DFT results

compound & symmetry & system & functional & remark & ⁹¹Zr isotropic hyperfine coupling constant [MHz] \\
\hline
ordered Hf0.5Zr0.5O2 & Pc, No. 7 & (C_O–Ga_Hf) defect complex, polar orthorhombic phase, Hf and Zr in alternate (001) planes, charge 0, spin 1/2, on the O site with 2 Hf and 1 Zr at a mean 2.11 Å, about C1 symmetry, nucleus: Zr with 7 O at 2.08 to 2.24 Å, 3.1 Å from the atom with the most spin & r2SCAN on HSE06 geometries & this charge is never the stable one; the isotropic part is numerically unsure by about 3 MHz; the isotropic part lacks core polarization; in a test radical the isotropic part was over 25% off the all-electron value & -13.2 \\
baddeleyite (zirconium(IV) oxide) & - & (Nb_Zr–H_i) defect complex, charge +1, spin 1/2, about C1 symmetry, nucleus: Zr with 7 O at 2.05 to 2.26 Å, 3.54 Å from the atom with the most spin & r2SCAN on HSE06 geometries & hardly checked against measurements for such a metal; the isotropic part is numerically unsure by about 3 MHz; the isotropic part lacks core polarization; in a test radical the isotropic part was over 25% off the all-electron value & -5.33 \\